Computed values

We ran rev-vdW-DF2 on the band of the C-H stretch of CH3 bonded to N (the higher in wavenumber of 2 such; one mode per cell) at the reacting site after the step SiMe3(NMe2) → SiMe3* + NMe2* on bare InP(110) (in-plane cell area of 1.5 nm²) (remark: not checked against measurements; the product may have lower forms) and found that its absolute IR intensity A per cell (E-field perpendicular to the surface) is 29 km/mol.